First-principles data

monoclinic BaSeO4 (barium selenate) [P21/c] by DFT-r2SCAN => hole effective mass mh* normal to the (001) plane 7.2 mₑ, hole effective mass along b 7.7 mₑ, mh* along a 12 mₑ
orthorhombic RbLi2VS4 [Ama2] by r2SCAN+rVV10 => hole effective mass along b 1.3 mₑ, mh* along a 1.4 mₑ, hole effective mass along [001] 2.0 mₑ
CoFeF4 [Pnc2] by r2SCAN+U => mh* along a 18 mₑ
orthorhombic CsCuRhF6 [Imma] by DFT-r2SCAN => hole effective mass along [001] 4.3 mₑ, mh* along a 6.2 mₑ, hole effective mass along b 6.5 mₑ
K3SmHo2Te6 [C2/m] by r2SCAN+rVV10 => hole effective mass along b 0.37 mₑ, mh* along a 0.37 mₑ, hole effective mass mh* normal to the (001) plane 2.2 mₑ
HgBF4 [C2/m] by r2SCAN+rVV10 => hole effective mass along b 3.3 mₑ, hole effective mass at 12° from the a axis 9.6 mₑ, effective hole mass along a direction tilted 12° from the normal to the a–b plane 26 mₑ
rhombohedral PuWO6 [R-3] by DFT-r2SCAN => mh (∥ ab) 11 mₑ, hole effective mass along [001] 12 mₑ
monoclinic KY2NbO6 [C2/m] by DFT-r2SCAN => hole effective mass along b 1.2 mₑ, hole effective mass at 4° from the a axis 2.6 mₑ